Computed values

We ran SevenNet-0 (machine-learned potential) on the (010) surface of La2Co2Ge2N (space group C2/m) (5.9 Å film) and found that its surface energy γ is 1.1 J m-2.

When Cu2Sb2SeSTe2 (space group P2/m) is calculated with HSEsol, the theoretical electronic band gap is 0.8 eV.

We ran DFT-HSE06 on a neutral Co-on-Al antisite in Hf3RhCoCuAl3 (space group P-6) (27-atom cell) (remark: doubtful: the cells may be in different spin or electronic states, so their differences needn't come from the stated change) and found that its total spin magnetic moment of the cell is 3.137 μB.

When HfWO4(110) (space group I41md) (t_film = 9.6 Å) is calculated with mBEEF, the valence band maximum below the vacuum level is 4.5 eV.

When the point defect Zn_Ga (site 1 of 3) in ordered In0.25Ga0.75S (space group R3m) (substitution level 1/12) is calculated with PET-OMat-S+D3(BJ) (machine-learned potential), the ΔE_sub is 0.6 eV.

We ran DFT-HSE06 on CsTiSe2 (space group C2/c) and found that its Debye temperature ΘD from the average sound velocity is 130.6 K.

We ran DFT-HSE06 on Zr4CSb2As(11-20) (space group P-3m1) (t_film = 9.0 Å) (remark: doubtful: it includes the strain energy of another functional's geometry) and found that its surface energy γ is 1.4 J m-2.

We ran DFT-r2SCAN on Co3GaAl2 (space group P4/mmm) and found that its cell length a is 2.832 Å and its length of lattice vector c is 8.480 Å.

When La3Ni2N3Sb2 (space group I4/mmm) is calculated with DFT-HSE06, the atomic volume is 18 Å³/atom.

When the point defect V_S^0 (site 1 of 3) in In2Ga2S5Se (space group C2) (30 atoms per supercell, pure elements as reference) is calculated with DFT (LDA) (remark: doubtful: it includes the strain energy of another functional's geometry), the formation energy is 1.7 eV.

We ran BEEF-vdW on the point defect Zr_Hf in Al4Hf2NbC6 (space group R-3m) (substitution level 1/8) (remark: doubtful: it includes the strain energy of another functional's geometry) and found that its ΔE_sub is 0.1 eV.

When the point defect V_Nb^0 (4-fold site) in Nb5Si2P (space group Fmmm) (32-atom simulation cell) is calculated with DFT-r2SCAN, the density of states within about 0.4 eV of the Fermi energy is 0.432 states/eV per atom.

When MnPdP (space group P-62m) is calculated with DFT-PBEsol, the density of states within about 0.4 eV of the Fermi energy is 0.627 states/eV per atom, the spin polarization near EF is -48.73 % and the maximum spin magnetic moment on a single atom is 1.990 μB.

When RbTeS2 (space group P1) is calculated with DFT-PBEsol, the mass per unit volume is 3.587 g/cm³, the average distance from each atom to its closest neighbor is 2.494 Å, the cell length a is 6.089 Å, the b-axis lattice constant is 6.214 Å, the length of lattice vector c is 7.327 Å and the mean Te NN distance is 2.555 Å.

When a neutral Te-on-Mn antisite in MnTe2 (space group Cmcm) (24-atom cell, Mn-rich) is calculated with r²SCAN+rVV10 (remark: doubtful: it includes the strain energy of another functional's geometry), the formation energy is 2.8 eV.

We ran DFT-HSE06 on the point defect V_Ni^0 (12-fold site) in Sc3Ni7B2 (space group C2/m) (36-atom simulation cell) and found that its density of states within about 0.4 eV of the Fermi energy is 0.383 states/eV per atom.

When the point defect Si_Ge^0 in CaIr2SiGe (space group I4mm) (25-atom simulation cell) is calculated with DFT-r2SCAN, the density of states within about 0.4 eV of the Fermi energy is 0.278 states/eV per atom.

When Ti2ZnAl3 (space group Cmmm) is calculated with DFT-r2SCAN, the formation energy from the elements is -0.4 eV atom⁻¹.

When the point defect P_Se (next to 4 Rh) in MnRh5Se8 (space group I-4m2) (substitution level 1/16) is calculated with DFT-PBEsol, the density of states within about 0.4 eV of the Fermi energy is 0.492 states/eV per atom, the spin polarization near EF is 3.70 %, the total spin magnetic moment of the cell is 6.991 μB and the maximum spin magnetic moment on a single atom is 3.588 μB.

We ran DFT-HSE06 on the point defect V_Pb^0 in CsPb2F5 (space group I4/mmm) (32 atoms per supercell, pure elements as reference) and found that its formation energy is 3.9 eV.

We ran PET-OMat-S (machine-learned potential) on the point defect H_i^0 in Ta6W5Ru (space group Immm) (24 atoms per supercell, pure elements as reference) and found that its formation energy is 0.1 eV.

When Nb4Pt(100) (space group Fmmm) (t_film = 6.9 Å) is calculated with r²SCAN+SOC (remark: doubtful: it includes the strain energy of another functional's geometry), the surface energy γ is 2.7 J m-2.

We ran DFT-PBEsol on a (0001)-oriented film of Rh2Pd3 (approximately 11 Å thick, {111} in cubic notation, with ruthenium replacing the outermost rhodium) and found that its electron work function is 5.4 eV.

When the point defect La_Y^0 (site 1 of 2) in LaY3Pd12 (space group P4/mmm) (32-atom simulation cell) is calculated with DFT-PBEsol, the density of states within about 0.4 eV of the Fermi energy is 0.520 states/eV per atom.